bare monoclinic HfO2(-111), ligand transfer O* + SiF4 → O-SiF3* + F*, which hands F to a top Hf atom (originally bonded to 6 O), 1.31 nm² cell
functional: transition-state theory on ωB97M-V//r2SCAN+rVV10
remark: not checked against measurements; a higher saddle may lie on the way; the saddle covers only a later part of the step
log10 of the unimolecular rate constant in s⁻¹ at 150 °C, adsorbed state to transition state: 11.6
log10 of the unimolecular rate constant in s⁻¹ at 250 °C, adsorbed state to transition state: 11.9
log10 of the unimolecular rate constant in s⁻¹ at 350 °C, adsorbed state to transition state: 12.1

TaAl3 [I4/mmm], D022 structure, under a constant hydrostatic pressure of 8 GPa, in tension along [100], other stresses relaxed, stress and strain counted from the hydrostatic state
functional: r2SCAN
transverse strain perpendicular to the loading direction and to [010] at 1% tensile strain: -0.1 %
transverse strain perpendicular to the loading direction and to [010] at 2.5% tensile strain: -0.3 %
transverse strain perpendicular to the loading direction and to [010] at 5% tensile strain: -0.5 %
transverse strain perpendicular to the loading direction and to [010] at 7.5% tensile strain: -0.6 %
transverse strain perpendicular to the loading direction and to [010] at 10% tensile strain: -0.6 %
transverse strain perpendicular to the loading direction and to [010] at 12.5% tensile strain: -0.4 %

Ge(001)-2×1 surface without adsorbates, band of the bend of SiH bonded to two Cl and Ge (the lower in wavenumber of 2 such; one mode per cell) at the reacting site after the step SiH2Cl2(g) → SiHCl2* + H* (at the two atoms of one dimer (bare Ge and bare Ge)), cell covering 2.6 square nanometres
functional: r2SCAN+rVV10
remark: not checked against measurements; the product may have lower forms
integrated IR absorption intensity per cell, polarised along the surface normal: 77 km/mol

amorphous indium-zinc oxide (2:1 In:Zn), O atom (bonded to 3 In and 1 Zn; 2.34 Å from the defect) at an O vacancy (charge 0; the missing O was bonded to 3 In and 1 Zn; nearest metals Zn at 1.8 Å, In at 1.8 Å, In at 2.5 Å, In at 2.7 Å and Zn at 3.8 Å)
functional: r2SCAN
remark: not checked against measurements; a learned potential made the glass; with the core hole its sign may differ
initial-state contribution to the O 1s binding energy shift from the average over O atoms in the defect-free film: 0.41 eV
initial-state chemical shift of the O 1s XPS binding energy from the same atom's defect-free value: 0.07 eV

surface step Zn(C2H5)(dmap)* → Zn(C2H5)* + dmap* on the Ni(111) surface, dmap: 1-dimethylamino-2-propoxide
functional: rev-vdW-DF2
r(Zn···N) of the scissile bond in the transition structure: 2.77 angstrom
absolute value of the transition-state imaginary frequency, frozen slab: 39 cm⁻¹
total net Bader charge of the adsorbed species in the TS geometry: -0.23 e
ΔZPE‡ (forward): -0.02 eV

polar o-phase (Pca21) Hf0.5Zr0.5O2 (001) layer between two grounded Si-terminated CoSi2 (001) contacts, 8 cation planes thick, ordered alloy, fluorite-type CoSi2 strained to fit the film, abrupt single-domain model, polarization counted from cubic fluorite, with 1/2 O removed and 1/2 F added for each outermost cation at its top interface, at the bottom electrode
functional: r2SCAN+rVV10
remark: this method missed its lab check; the electrode is strained by up to 5.1%; includes any change in the interface's bonding
n-type SBH difference between polarization states (away from minus toward the electrode): 0.12 eV
effective screening length of the metal–ferroelectric interface: 0.009 angstrom

amorphous gallium-zinc oxide (2:1 Ga:Zn), Ga atom (bonded to 4 O; 3.72 Å from the defect) at interstitial H (charge +1; as a hydroxyl; nearest metals Ga at 2.4 Å, Zn at 2.5 Å, Zn at 2.6 Å, Ga at 2.7 Å and Ga at 3.0 Å)
functional: r2SCAN
remark: such values missed their lab check; a learned potential made the glass; includes a lasting rearrangement of the glass
NQCC C_Q for Ga-71: 8.0 MHz
asymmetry parameter of the nuclear quadrupole interaction: 0.60

β-Ga2O3 [C2/m], Zn_Ga-F_O, charge +1, spin 1/2, on the Ga site with 4 O at a mean 1.84 Å and the O site with 3 Ga at a mean 1.91 Å, about C1 symmetry, nucleus: Ga with 4 O at 1.82 to 1.90 Å, 1.9 Å from the atom with the most spin
functional: DD-PBE0 on HSE06 geometries
remark: the isotropic part lacks core polarization
A_iso(⁶⁹Ga): -60.7 MHz
⁶⁹Ga anisotropic hyperfine parameter b (A∥ = a + 2b): -0.96 MHz

4H-SiC, V_Si-Ga_Si, on a hexagonal Si lattice site and a quasi-cubic Si lattice site, respectively, total spin moment 3 μB in the -2 charge state and 2 μB in the -3 charge state
functional: HISS
remark: the spin is unsure; the pair isn't bound at some charges; such values missed their lab check
photoluminescence linewidth at 0 K for recombination of a valence-band hole with the defect in charge state -3: 0.41 eV

bare (10-10) surface of GaN, ordered monolayer of the thiol C12H23F3S (R-SH → RS* + H*, R = 12,12,12-trifluorododecyl, H* on a surface anion), 2-molecule cell, 2.43 molecules/nm²
functional: BEEF-vdW on rev-vdW-DF2 geometries
remark: this kind of calculation missed its lab check; such changes were mostly too negative
ΔΦ (vacuum level shift, no band bending): -0.50 eV

C on Si's site near the interface of SiO2 on the polar faces of 4H-SiC (model 3), 3.2 Å into the 4H-SiC from interface 1, the Si face, (0001), of 4H-SiC against SiO2, at a site bonded to 4 C
functional: HSE06
remark: one site in one model; this method missed its lab check
defect effective U parameter centered on charge state 0: 2.95 eV

amorphous indium gallium zinc oxide with an atomic ratio of In:Ga:Zn = 2:1:1, In atom (with a share of the trapped electrons; neighbours O at 2.12, 2.14, 2.16 and 2.45 Å; nearest metal Zn at 2.75 Å; 3.15 Å from the defect) at interstitial H (charge -1; as a hydroxyl; nearest metals Zn at 2.4 Å, Zn at 2.4 Å, Ga at 2.8 Å, In at 2.9 Å and Ga at 3.0 Å)
functional: LAK ΔSCF on r2SCAN geometries
remark: not checked against measurements; a learned potential made the glass; it may ionize in a larger cell; metals trap two of the electrons, and in HSE06 such forms are almost never as stable as charge +1; without the cell's charged background, about 0.2 eV higher per unit of positive charge
In 3d core-level binding energy shift relative to the In average in the defect-free film: -0.31 eV

substitutional C on an O site near the amorphous SiO2/amorphous InGaZnO4 interface, 2.5 Å deep in a-InGaZnO4, measured from interface 2
functional: HSE06
remark: one site in one model; one charge is only metastable; includes a wider rearrangement of the stack; its depth differs with its charge; this method missed its lab check
trap energy E_T − E_V for the +2/+1 transition, with respect to the a-InGaZnO4 valence band: 3.78 eV

capacitor at V = 0 (film: wurtzite Al0.75Y0.25N (0001), both electrodes: ZrN (111) with Zr termination), single-domain film of 8 cation layers, zigzag-chain ordering of the minority cation, abrupt interfaces, rocksalt ZrN coherently strained to the film
functional: r2SCAN+rVV10
remark: not checked against measurements; carriers spilled into the film in r2SCAN+rVV10, so barriers and fields reflect a pinned band edge, not the interface
zero-field P_z of the mid-film structure (layered hexagonal reference): 120.7 μC cm⁻²
D at the film center: 125.4 μC cm⁻²

bare MgO(100), band of the symmetric Si-C stretch of CH3 bonded to Si (mixed with the Si-C stretch of CH3 bonded to Mg and Si; one mode per cell) at the reacting site after the step SiMe3(NMe2) → SiMe3* + NMe2*, 1.4 nm² cell
functional: rev-vdW-DF2
remark: such values missed their lab check in r2SCAN+rVV10; the product may have lower forms
harmonic frequency: 619 cm⁻¹

PdSi [Pnma], free-standing 0.61 nm diameter [001] nanowire, 12 atoms per repeat, as Pd6Si6, 300 K, current along the wire
functional: RPBE on rescaled r2SCAN geometries
remark: not checked against measurements
ballistic conductance G with a rigid -0.2 eV shift of the Fermi level: 1.95 G₀
ballistic conductance G with a rigid -0.1 eV shift of the Fermi level: 1.13 G₀
ballistic conductance G with a rigid +0.1 eV shift of the Fermi level: 1.08 G₀
ballistic conductance G with a rigid +0.2 eV shift of the Fermi level: 1.03 G₀

ordered AlSb0.5As0.5 [P-4m2], Ni_Al, alloy with ordered site occupancies
functional: DD-RSH-CAM
remark: this method missed its lab check
most positive stable charge state: 0.00 e
lowest stable charge state q: -1 e

ordered Hf0.5Zr0.5O2 [Pc], Ta_Hf-Al_Zr, polar orthorhombic phase, Hf and Zr in alternate (001) planes, charge +1, spin 1/2, about C1 symmetry, nucleus: Zr with 7 O at 2.04 to 2.30 Å, 3.67 Å from the atom with the most spin
functional: PBEsol on HSE06 geometries
remark: a lower, rearranged state exists
spin density integrated over the atom's Voronoi cell: 0.000 electrons

amorphous In-Ga-Zn oxide (In:Ga:Zn = 1:1:2), Zn atom (bonded to 4 O; 2.86 Å from the defect) at an O vacancy holding one H (charge -1; as H on metal; the missing O was bonded to 1 In, 1 Ga and 2 Zn; nearest metals In at 1.6 Å, Ga at 1.6 Å, Zn at 2.5 Å, Ga at 2.9 Å and Zn at 2.9 Å)
functional: r2SCAN
remark: not checked against measurements; a learned potential made the glass; metals trap two of the electrons, and in HSE06 such forms are almost never as stable as charge +1; without the cell's charged background, about 0.2 eV higher per unit of positive charge; with the core hole its sign may differ
initial-state contribution to the Zn 1s binding energy shift from the average over Zn atoms in the defect-free film: -0.43 eV
initial-state chemical shift of the Zn 1s XPS binding energy from the same atom's defect-free value: 0.00 eV

amorphous SiOC (9 at.% C, no H, modeled as Si42C10O64), reaction Si-C + CH3OH → Si-OCH3 + H-C of one molecule with one Si-C bond, product end of the path, representative 1.92 Å Si–C bond, Si with 2 O and 2 C, departing C with 4 Si at 100°, 110° and 113° to the bond
functional: r2SCAN+rVV10
remark: the glass is a bond-switching model
Bader charge on the attacked Si atom: 3.09 e
net Bader charge on the departing C: -1.98 e
Bader effective charge of the O atom originating from the molecule: -1.38 e
AIM charge on the hydrogen atom being transferred: 0.06 e

alpha-Al2O3, Zn_Al-Mg_Al, ground-state structure at each charge state q
functional: DD-r2SCAN
remark: not checked against measurements
trace of the relaxation volume tensor for q = +1, E_F at the VBM: 11.9 Å3
charge-state +1 relaxation volume, Fermi level pinned to the conduction band edge: 19.9 Å3

Ir(EtCp)(chd) adsorbed on Ir(111) precovered with 5.6 CO per nm², 1.61 nm² cell, chd: 1,3-cyclohexadiene
functional: rev-vdW-DF2
remark: this method missed its lab check on clean surfaces
adsorption energy (negative values indicate binding): -1.21 eV
change in adsorption energy relative to the clean surface (positive = weaker binding): 0.08 eV

aqueous Ge(OH)3-OSiH3 + HF reaction (Ge–O cleavage, SiGe oxide cluster model), 4 extra explicit H2O, [etchant] = 1 M, associative pathway
functional: PBE0-D3(BJ)/SMD//B3LYP-D4
remark: this method missed its lab check
complexation free energy at 25 °C (reactant complex minus separated reactants): 20.2 kJ mol⁻¹
Gibbs free energy change at 25 °C from the separated reactants to transition state 1 (Ge-F bond-forming step): 39.1 kJ mol⁻¹
Gibbs free energy of the first intermediate (adduct) relative to the separated reactants at 25 °C: 23.7 kJ mol⁻¹
free energy of the hydrogen-transfer transition state TS2 with respect to the isolated reactants at 25 °C: 27.2 kJ mol⁻¹
G_rel of intermediate 2 (adduct, 25 °C, reference: reactants at infinite separation): 28.2 kJ mol⁻¹
G(TS3, Ge-O breaking) − ΣG(isolated reactants) at 25 °C: 34.6 kJ mol⁻¹

the reaction HfCp2Cl2* + H* → HfCp2Cl* + HCl* on Hf/N-terminated HfN(100)
functional: r2SCAN+rVV10//rev-vdW-DF2
remark: the same calculation in rev-vdW-DF2 missed its lab check; only an estimate, as no saddle converged; a reactant or product has no intact minimum
energy barrier measured from the isolated adsorbed reactants: 2.35 eV

O_i point defect near the interface of a-HfO2 on a-InGaZnO4, 1.1 Å into the amorphous HfO2 from interface 2, bonded to 1 Hf + 1 O + 1 Zn at charge +2, bonded to 3 Hf at charge -2
functional: HISS
remark: one site in one model; the same calculation in HSE06 missed its lab check
defect effective U parameter centered on charge state -1: -1.10 eV

the reaction Co(CH2CHCH2)(CO)3* → Co(CH2CHCH)(CO)3* + H* on Co/Si-terminated CoSi(100) precovered with 6.4 Cl per nm², 1.56 nm² cell
functional: harmonic transition-state theory on r2SCAN+rVV10//rev-vdW-DF2
remark: the same calculation in rev-vdW-DF2 missed its lab check on clean surfaces' barriers; the surface itself rearranges; the energy of spin polarization is rev-vdW-DF2's; the layer rearranges into a higher form than its reference, and a lower one may exist; the barrier may be too high, as the path starts above the reactants' lowest state; the slab's lower magnetic state isn't used; may be too fast, as any rise to the separated fragments isn't counted
log10(k_f/s⁻¹) at 200 °C: 7.1
log10(k_f/s⁻¹) at 300 °C: 8.4
log10(k_f/s⁻¹) at 400 °C: 9.4

single adatom of Cu on a one-layer-thick WS2 sheet
functional: transition-state theory on PBEsol with r2SCAN+rVV10's prefactor
remark: the same calculation in r2SCAN+rVV10 missed its lab check on barriers
hop frequency per pathway in the easiest direction at 25 °C: 6.9e+07 s⁻¹
hop frequency per pathway in the easiest direction at 100 °C: 6.4e+08 s⁻¹
hop frequency per pathway in the easiest direction at 250 °C: 8.1e+09 s⁻¹
hop frequency per pathway in the easiest direction at 400 °C: 3.3e+10 s⁻¹

HfB2 [P6/mmm], diffusion of interstitial beryllium
functional: r2SCAN
net Bader charge of the Be atom in the transition state: 1.24 e
m_Be at the TS: 0 Bohr magnetons
relaxation volume ΔV_rel at the transition state: 10.1 Å3
nearest beryllium-boron distance at the transition state: 1.73 angstrom
nearest beryllium-hafnium distance at the transition state: 2.03 angstrom

amorphous gallium-zinc oxide (1:2 Ga:Zn), O atom (bonded to 1 Ga and 3 Zn; 2.98 Å from the defect) at an O vacancy holding one H (charge +1; as H on metal; the missing O was bonded to 4 Zn; nearest metals Zn at 1.7 Å, Zn at 1.9 Å, Zn at 2.1 Å, Zn at 2.4 Å and Zn at 3.4 Å)
functional: LAK on r2SCAN geometries
remark: such values missed their lab check; a learned potential made the glass
¹⁷O quadrupolar coupling constant C_Q: -2.36 MHz

Pca2₁ Hf0.5Zr0.5O2 with 3.12% Mg on cation sites, compensated by vacancies on 1.56% of O sites, (001)-oriented film at +1% epitaxial strain, biaxial, one Zr16Hf15MgO63 special quasirandom structure, uniform switching through the t-phase
functional: r2SCAN+rVV10
V_TS per cation: 33.99 Å3
calculated bandgap energy (at the transition state): 4.49 eV

Si-Ge bond breaking by OH⁻(aq) in SiGe modeled as a Si(GeH3)(OH)2-GeH3 cluster, 2 extra explicit H2O, [etchant] = 1 M, associative pathway
functional: ωB97M-V/SMD//B3LYP-D4
remark: this method missed its lab check
complexation free energy at 25 °C (reactant complex minus separated reactants): -24.0 kJ mol⁻¹
Gibbs free energy change at 25 °C from the separated reactants to transition state 1 (Si-O bond-forming step): 27.9 kJ mol⁻¹
Gibbs free energy of the first intermediate (adduct) relative to the separated reactants at 25 °C: -12.4 kJ mol⁻¹
Gibbs free energy of the second intermediate (bond cleaved, new group on the central atom) relative to the separated reactants at 25 °C: -51.7 kJ mol⁻¹
Gibbs energy ΔG of transition state 3 (hydrogen transfer step) with respect to infinitely separated reactants at 25 °C: -38.1 kJ mol⁻¹
Gibbs free energy change from the separated reactants to the product complex at 25 °C: -121.6 kJ mol⁻¹

amorphous In-Ga oxide (In:Ga = 3:1), O atom (of a hydroxyl; neighbours In at 2.19 Å (which has 6 O), In at 2.24 Å (6 O), In at 2.48 Å (6 O); H at 0.979 Å; 0.98 Å from the defect) at interstitial H (charge +1; as a hydroxyl; nearest metals In at 2.5 Å, In at 2.7 Å, In at 2.9 Å, In at 3.0 Å and In at 3.1 Å), 1 eV broadening, energy scale calibrated to ZnO's measured peak
functional: LAK with a full core hole on r2SCAN geometries
remark: not checked against measurements; a learned potential made the glass
O K-edge σ_abs at peak 1 of 3: 1.35 Mb
oxygen K-edge photoabsorption cross section at peak 2 of 3: 0.66 Mb
O K-edge XANES intensity at the top of peak 3 of 3 (as a cross section): 0.73 Mb